DFT results

crystal  space group  functional  remark  mixing energy relative to PbO and SrO in the Pbcm structure [meV per atom]
PbSr7O8  Fm-3m, #225  vdW-DF-C09  doubtful: it includes the strain energy of another functional's geometry  -10.73
Sr3Pb5O8  Cm  vdW-DF-C09  doubtful: it includes the strain energy of another functional's geometry  13.86